First-principles data

We ran HSE on AsCaO<sub>8</sub>PTh in #119 and found that its calculated direct gap E<sub>g</sub>^dir is 6.36 eV.